First-principles data

m-hafnium dioxide, Al(Hf)–V(O) pair, charge +2, spin 1/2, on the O site with 3 Hf at a mean 2.08 Å, about C1 symmetry, nucleus: Hf with 6 O at 2.02 to 2.18 Å, 2.13 Å from the atom with the most spin | DD-PBE0 on HSE06 geometries (remark: the isotropic part lacks core polarization) | Hf-177 isotropic HFCC: -22.1 MHz | dipolar ¹⁷⁷Hf hyperfine coupling constant T (A∥ = a_iso + 2T): -0.77 MHz
hafnium zirconate (HfZrO4) (#7), V(O) center, polar orthorhombic phase, Hf and Zr in alternate (001) planes, charge -1, spin 1/2, on the O site with 2 Hf and 2 Zr at a mean 2.19 Å, about C1 symmetry, nucleus: Hf with 6 O at 2.04 to 2.23 Å, 3.39 Å from the atom with the most spin | HSE06 hybrid DFT (remark: hardly checked against measurements for such a metal; the isotropic part lacks core polarization) | Hf-177 isotropic HFCC: 60.8 MHz | dipolar ¹⁷⁷Hf hyperfine coupling constant T (A∥ = a_iso + 2T): 5.01 MHz